{"formula": "NbVIr2", "sg": "P4/mmm", "xc": "r2SCAN + SOC", "magnetocrystalline anisotropy constant [MJ/m³]": 0.096, "magnetic anisotropy energy (MAE) [meV per magnetic atom]": 0.035}
{"formula": "Ni6ZnAl", "sg": "P-6m2", "xc": "r2SCAN + SOC", "magnetocrystalline anisotropy constant [MJ/m³]": -0.36, "magnetic anisotropy energy (MAE) [meV per magnetic atom]": -0.033}
{"formula": "LaMn4Si2", "sg": "Cmmm", "xc": "r2SCAN + SOC", "magnetocrystalline anisotropy constant [MJ/m³]": 0.19, "magnetic anisotropy energy (MAE) [meV per magnetic atom]": 0.038}
{"formula": "MnZn4", "sg": "C2/m", "xc": "r2SCAN + SOC", "magnetocrystalline anisotropy constant [MJ/m³]": 0.056, "magnetic anisotropy energy (MAE) [meV per magnetic atom]": 0.025}
{"formula": "Ni9Ga2Sb", "sg": "P4/mmm", "xc": "r2SCAN + SOC", "magnetocrystalline anisotropy constant [MJ/m³]": -0.086, "magnetic anisotropy energy (MAE) [meV per magnetic atom]": -0.0093}
{"formula": "ScHfCo", "sg": "C2/m", "xc": "r2SCAN + SOC", "magnetocrystalline anisotropy constant [MJ/m³]": 0.74, "magnetic anisotropy energy (MAE) [meV per magnetic atom]": 0.26}
{"formula": "MoCo2Zn", "sg": "P4/mmm", "xc": "r2SCAN + SOC", "magnetocrystalline anisotropy constant [MJ/m³]": 0.71, "magnetic anisotropy energy (MAE) [meV per magnetic atom]": 0.11}
{"formula": "TaV2Sn", "sg": "P4/mmm", "xc": "r2SCAN + SOC", "magnetocrystalline anisotropy constant [MJ/m³]": -0.82, "magnetic anisotropy energy (MAE) [meV per magnetic atom]": -0.17}
{"formula": "Mo2NiPd6", "sg": "Fmmm", "xc": "r2SCAN + SOC", "magnetocrystalline anisotropy constant [MJ/m³]": 0.14, "magnetic anisotropy energy (MAE) [meV per magnetic atom]": 0.11}
{"formula": "VMnRuGa", "sg": "F-43m", "xc": "r2SCAN + SOC", "magnetocrystalline anisotropy constant [MJ/m³]": 0.77, "magnetic anisotropy energy (MAE) [meV per magnetic atom]": 0.13}
{"formula": "Ni2IrAu", "sg": "P4/mmm", "xc": "r2SCAN + SOC", "magnetocrystalline anisotropy constant [MJ/m³]": -6.26, "magnetic anisotropy energy (MAE) [meV per magnetic atom]": -0.69}
{"formula": "Fe(CO3)(O2)", "sg": "P1", "xc": "r2SCAN + SOC", "magnetocrystalline anisotropy constant [MJ/m³]": 0.38, "magnetic anisotropy energy (MAE) [meV per magnetic atom]": 0.18}
{"formula": "LaVGe3", "sg": "P6_3/mmc", "xc": "r2SCAN + SOC", "magnetocrystalline anisotropy constant [MJ/m³]": 0.055, "magnetic anisotropy energy (MAE) [meV per magnetic atom]": 0.034}
{"formula": "Fe2Rh", "sg": "Cmcm", "xc": "r2SCAN + SOC", "magnetocrystalline anisotropy constant [MJ/m³]": 0.051, "magnetic anisotropy energy (MAE) [meV per magnetic atom]": 0.0061}
{"formula": "Fe3Ni5", "sg": "Cmmm", "xc": "r2SCAN + SOC", "magnetocrystalline anisotropy constant [MJ/m³]": 0.049, "magnetic anisotropy energy (MAE) [meV per magnetic atom]": 0.0034, "anisotropy field [T]": 0.074, "hardness parameter κ": 0.15, "upper bound on (BH)_max [kJ/m³]": 93}
{"formula": "Mg2NbVO6", "sg": "R3", "xc": "r2SCAN + SOC", "magnetocrystalline anisotropy constant [MJ/m³]": -0.15, "magnetic anisotropy energy (MAE) [meV per magnetic atom]": -0.098}
{"formula": "Mg3ZrFe8", "sg": "R3m", "xc": "r2SCAN + SOC", "magnetocrystalline anisotropy constant [MJ/m³]": -0.30, "magnetic anisotropy energy (MAE) [meV per magnetic atom]": -0.041}
{"formula": "Cu2TcBr6", "sg": "R-3", "xc": "r2SCAN + SOC", "magnetocrystalline anisotropy constant [MJ/m³]": 0.042, "magnetic anisotropy energy (MAE) [meV per magnetic atom]": 0.059}
{"formula": "Fe3Al2Si", "sg": "P-3m1", "xc": "r2SCAN + SOC", "magnetocrystalline anisotropy constant [MJ/m³]": 1.19, "magnetic anisotropy energy (MAE) [meV per magnetic atom]": 0.17}
{"formula": "MnGe2", "sg": "I4/mcm", "xc": "r2SCAN + SOC", "magnetocrystalline anisotropy constant [MJ/m³]": 0.36, "magnetic anisotropy energy (MAE) [meV per magnetic atom]": 0.10}
{"formula": "CoNi9Cu2", "sg": "P4/mmm", "xc": "r2SCAN + SOC", "magnetocrystalline anisotropy constant [MJ/m³]": 0.17, "magnetic anisotropy energy (MAE) [meV per magnetic atom]": 0.014, "anisotropy field [T]": 0.62, "hardness parameter κ": 0.67}
{"formula": "V6SnGe", "sg": "Amm2", "xc": "r2SCAN + SOC", "magnetocrystalline anisotropy constant [MJ/m³]": 0.14, "magnetic anisotropy energy (MAE) [meV per magnetic atom]": 0.017, "anisotropy field [T]": 1.8, "hardness parameter κ": 2.12, "upper bound on (BH)_max [kJ/m³]": 8}
{"formula": "CoPtGe", "sg": "P2_1/m", "xc": "r2SCAN + SOC", "magnetocrystalline anisotropy constant [MJ/m³]": 1.03, "magnetic anisotropy energy (MAE) [meV per magnetic atom]": 0.27, "anisotropy field [T]": 6.4, "hardness parameter κ": 2.81, "upper bound on (BH)_max [kJ/m³]": 33}
{"formula": "FeCoRh4Ga2", "sg": "P4/mmm", "xc": "r2SCAN + SOC", "magnetocrystalline anisotropy constant [MJ/m³]": 0.10, "magnetic anisotropy energy (MAE) [meV per magnetic atom]": 0.033, "anisotropy field [T]": 0.32, "hardness parameter κ": 0.45, "upper bound on (BH)_max [kJ/m³]": 118}